{"formula": "IrCoNi2Si4", "sg": "Pm", "case": "on the lattice of IrPtNi2Si4", "xc": "DFT (PBEsol)", "mean nearest-neighbour distance [Å]": 2.331, "mean Co-site bond distance (CN = 10) [Å]": 2.550}
{"formula": "CaHfH6", "sg": "R-3m", "case": "on the lattice of SrHfH6", "xc": "DFT (PBE)", "mean nearest-neighbour distance [Å]": 2.040, "mean Ca-site bond distance (CN = 14) [Å]": 2.503}
{"formula": "ordered Ta0.5Nb0.5C", "sg": "P3m1", "case": "on the lattice of TaNbN2", "xc": "DFT (PBEsol)", "mean nearest-neighbour distance [Å]": 2.037, "mean C-site bond distance (CN = 4) [Å]": 2.047}
{"formula": "ordered NaBr0.25Cl0.75", "sg": "Pm-3m", "case": "+4.5% biaxial strain in the (001) plane, other dimensions held", "xc": "DFT (PBEsol)", "mean nearest-neighbour distance [Å]": 2.841, "minimum first-shell coordination distance d_min of Br [Å]": 2.841, "maximum first-shell bond length around bromine [Å]": 2.969}
{"formula": "PtRhCu2", "sg": "R3m", "case": "on the lattice of PtNiCu2", "xc": "DFT (PBEsol)", "mean nearest-neighbour distance [Å]": 2.483, "mean Rh-site bond distance (CN = 12) [Å]": 2.620}
{"formula": "L12 PdPt3", "case": "+2.4% shear strain between [110] and [001]", "xc": "DFT (PBE)", "mean nearest-neighbour distance [Å]": 2.775, "minimum first-shell coordination distance d_min of Pt [Å]": 2.775, "maximum first-shell bond length around platinum [Å]": 2.822}
{"formula": "AuIn2", "sg": "Fm-3m", "xc": "DFT (PBEsol)", "mean nearest-neighbour distance [Å]": 2.824, "lattice parameter a [Å]": 6.522, "mean In-site bond distance (CN = 4) [Å]": 2.824, "experiment": "a = 6.517 Å (CaF2 type)"}
{"formula": "elemental iron", "sg": "I4/mmm", "case": "+2.4% biaxial strain in the (001) plane, other dimensions held", "xc": "DFT (PBE)", "mean nearest-neighbour distance [Å]": 2.475, "minimum first-shell coordination distance d_min of Fe [Å]": 2.475, "maximum first-shell bond length around iron [Å]": 2.541}
{"formula": "GaTaN2O", "sg": "C2/m", "case": "on the lattice of AlTaN2O", "xc": "DFT (PBEsol)", "mean nearest-neighbour distance [Å]": 1.923, "mean Ga-site bond distance (CN = 4) [Å]": 1.989}
{"formula": "Hf3Se5Te", "case": "free-standing 2D crystal, +1.6% uniaxial strain along a shortest lattice vector", "xc": "DFT (PBE)", "mean nearest-neighbour distance [Å]": 2.706, "distance between the outermost atomic planes [Å]": 3.390, "minimum first-shell coordination distance d_min of Se [Å]": 2.679, "maximum first-shell bond length around selenium [Å]": 2.700, "resulting in-plane strain in the transverse direction [%]": -0.286}
{"formula": "ordered In0.75Sc0.25N", "sg": "P3m1", "case": "on the lattice of In3AlN4", "xc": "r2SCAN meta-GGA", "mean nearest-neighbour distance [Å]": 2.090, "mean Sc-site bond distance (CN = 4) [Å]": 2.063}
{"formula": "antimony(III) selenide", "case": "free-standing 2D crystal", "xc": "DFT (PBEsol)", "mean nearest-neighbour distance [Å]": 2.820, "distance between the outermost atomic planes [Å]": 6.844, "lattice parameter a [Å]": 3.997, "Se-site bond distance averaged over the first neighbor shell [Å]": 2.875}